Computed values

free-electron attachment to vapor-phase ScCl3(PH3) releasing one chlorine atom and leaving ScCl2(PH3)⁻ as a loosely bound adduct of its fragments; r2SCAN-D4//ωB97X-D3(BJ) (remark: not checked against measurements; another form is lower in this method); thermochemical threshold at 0 K 4.61 eV
gas-phase ion-pair formation e⁻ + Zr(OMe)4(NCMe) → Zr(OMe)4⁻ + MeCN⁺ + e⁻, NCMe: acetonitrile; PBE0-D3(BJ)//ωB97X-D3(BJ) (remark: not checked against measurements); thermochemical threshold at 0 K 12.54 eV
Pt(OH)⁻ formation by DEA to gaseous Pt(OH)(acac), with acac as the neutral co-fragment, acac: acetylacetonato; ωB97M-V//ωB97X-D3(BJ) (remark: not checked against measurements); thermochemical threshold at 0 K 1.72 eV
the gas-phase dissociative electron attachment e⁻ + ZrF4(AsH3) → ZrF3(AsH3)⁻ (as loosely held pieces) + F; B2GP-PLYP-D3(BJ)//ωB97X-D3(BJ) (remark: not checked against measurements); thermochemical threshold at 0 K 5.96 eV
gas-phase dissociative ionization e⁻ + FeCpMe(CO)2 → FeCpMe(CO)⁺ + CO + 2 e⁻; PBE0-D3(BJ)//ωB97X-D3(BJ) (remark: not checked against measurements; a ground state's spin is unsure); thermochemical threshold at 0 K 8.37 eV
gas-phase dissociative electron attachment e⁻ + SiI(OMe)3 → SiI(OMe)2⁻ + OCH3; CCSD(T)//ωB97X-D3(BJ) (remark: not checked against measurements); thermochemical threshold at 0 K 2.80 eV
gas-phase ion-pair formation e⁻ + GeMe3(O2CH) → GeMe2(O2CH)⁺ + CH3⁻ + e⁻; CCSD(T)//ωB97X-D3(BJ) (remark: not checked against measurements); thermochemical threshold at 0 K 9.53 eV
the gas-phase dissociative ionization e⁻ + WOCl4(py) → WOCl4⁺ + pyridine + 2 e⁻, py: pyridine; B2GP-PLYP-D3(BJ)//ωB97X-D3(BJ) (remark: not checked against measurements); thermochemical threshold at 0 K 11.49 eV
gas-phase ion-pair formation e⁻ + SnMe3Et → SnMe3⁻ + C2H5⁺ + e⁻; CCSD(T)//ωB97X-D3(BJ) (remark: not checked against measurements); thermochemical threshold at 0 K 9.31 eV
gas-phase ion-pair formation e⁻ + NbF4(OiPr) → NbF3(OiPr)⁺ + F⁻ + e⁻; r2SCAN-D4//ωB97X-D3(BJ) (remark: not checked against measurements); thermochemical threshold at 0 K 8.95 eV
gas-phase ion-pair formation e⁻ + MgCp(iPr) → MgCp⁻ + iPr⁺ + e⁻; r2SCAN-D4//ωB97X-D3(BJ) (remark: not checked against measurements); thermochemical threshold at 0 K 8.57 eV
gas-phase ion-pair formation e⁻ + La(OEt)3 → La(OEt)2⁺ + OEt⁻ + e⁻; PBE0-D3(BJ)//ωB97X-D3(BJ) (remark: not checked against measurements); thermochemical threshold at 0 K 7.66 eV